Simulation summary

cubic O2 Po1 (Fm-3m, No. 225) | the relaxation of a second structure type (r2SCAN) | ΔE_g^DFT (initial phase → rutile phase): -0.81 eV | volumetric change ΔV/V on conversion to the rutile-type polymorph: 16.3 %
fluorite CdF2 (Fm-3m) | the relaxation of a second structure type (r2SCAN) | ΔE_g^DFT (initial phase → rutile phase): -0.22 eV | volumetric change ΔV/V on conversion to the rutile-type polymorph: 17.0 %